{"formula": "non-crystalline In-Ga oxide of metal composition In:Ga = 3:1", "case": "In atom (bonded to 5 O; 2.68 Å from the defect) at interstitial H (charge +1; as a hydroxyl; nearest metals In at 2.7 Å, In at 2.7 Å, In at 2.8 Å, In at 2.9 Å and In at 3.0 Å)", "xc": "LAK on r2SCAN geometries", "remark": "such values missed their lab check, which had only other elements; a learned potential made the glass; includes a lasting rearrangement of the glass", "C_Q (e²qQ/h) of ¹¹⁵In [MHz]": 181}
{"formula": "non-crystalline In-Ga oxide of metal composition In:Ga = 2:1", "case": "In atom (with a share of the trapped electrons; neighbours O at 2.08, 2.11, 2.50 and 2.56 Å; nearest metal In at 2.97 Å; 1.64 Å from the defect) at an O vacancy (charge 0; the missing O was bonded to 4 In; nearest metals In at 1.6 Å, In at 2.2 Å, In at 2.2 Å, In at 2.6 Å and In at 3.6 Å)", "xc": "r2SCAN", "remark": "such values missed their lab check, which had only other elements; a learned potential made the glass", "C_Q (e²qQ/h) of ¹¹⁵In [MHz]": 390, "asymmetry ηQ of the quadrupole coupling tensor": 0.34}
{"formula": "non-crystalline In-Ga oxide of metal composition In:Ga = 1:2", "case": "In atom (bonded to 5 O at 2.11 to 2.24 Å), defect-free, melt-quenched sample 7", "xc": "HSE06 on r2SCAN geometries", "remark": "such values missed their lab check, which had only other elements; a learned potential made the glass", "C_Q (e²qQ/h) of ¹¹⁵In [MHz]": -222}
{"formula": "amorphous In-Ga-Zn-O (In:Ga:Zn = 2:3:1)", "case": "In atom (bonded to 6 O at 2.08 to 2.55 Å), defect-free, melt-quenched sample 3", "xc": "HSE06 on r2SCAN geometries", "remark": "such values missed their lab check, which had only other elements; a learned potential made the glass", "C_Q (e²qQ/h) of ¹¹⁵In [MHz]": 127}
{"formula": "non-crystalline In-Zn oxide of metal composition In:Zn = 5:1", "case": "In atom (bonded to 5 O; 3.26 Å from the defect) at interstitial H (charge -1; as H on metal; nearest metals In at 1.7 Å, In at 2.5 Å, In at 3.1 Å, In at 3.3 Å and In at 3.4 Å)", "xc": "HSE06 on r2SCAN geometries", "remark": "such values missed their lab check, which had only other elements; a learned potential made the glass; usually not the lowest form at this charge; includes a lasting rearrangement of the glass", "C_Q (e²qQ/h) of ¹¹⁵In [MHz]": -220}
{"formula": "amorphous In-Ga-Zn-O (In:Ga:Zn = 3:1:1)", "case": "In atom (bonded to 5 O; to 6 O without the defect; 2.36 Å from the defect) at an O vacancy (charge 0; the missing O was bonded to 2 In and 2 Zn; nearest metals Zn at 1.4 Å, Zn at 1.5 Å, In at 2.4 Å, In at 2.6 Å and Zn at 3.6 Å)", "xc": "HSE06 on r2SCAN geometries", "remark": "such values missed their lab check, which had only other elements; a learned potential made the glass", "C_Q (e²qQ/h) of ¹¹⁵In [MHz]": -234}
{"formula": "amorphous In-Ga-Zn-O (In:Ga:Zn = 3:2:1)", "case": "In atom (bonded to 5 O; to 6 O without the defect; 2.33 Å from the defect) at an O vacancy (charge 0; the missing O was bonded to 1 In, 1 Ga and 1 Zn; nearest metals Zn at 2.1 Å, In at 2.3 Å, Ga at 2.5 Å, Ga at 2.6 Å and Zn at 3.2 Å)", "xc": "LAK on r2SCAN geometries", "remark": "such values missed their lab check, which had only other elements; a learned potential made the glass", "C_Q (e²qQ/h) of ¹¹⁵In [MHz]": 303}
{"formula": "amorphous In-Zn oxide (In:Zn = 2:1)", "case": "In atom (bonded to 6 O; 2.58 Å from the defect) at interstitial H (charge -1; as a hydroxyl; nearest metals In at 2.4 Å, In at 2.6 Å, Zn at 2.7 Å, Zn at 2.7 Å and In at 2.8 Å)", "xc": "r2SCAN", "remark": "such values missed their lab check, which had only other elements; a learned potential made the glass; it may ionize in a larger cell; metals trap two of the electrons, and in HSE06 such forms are almost never as stable as charge +1", "C_Q (e²qQ/h) of ¹¹⁵In [MHz]": 151, "asymmetry ηQ of the quadrupole coupling tensor": 0.51}
{"formula": "a-In2O3", "case": "In atom (bonded to 4 O at 2.04 to 2.12 Å) (the higher in coupling of 2 such), defect-free, melt-quenched sample 7", "xc": "r2SCAN", "remark": "such values missed their lab check, which had only other elements; a learned potential made the glass", "C_Q (e²qQ/h) of ¹¹⁵In [MHz]": 259, "asymmetry ηQ of the quadrupole coupling tensor": 0.79}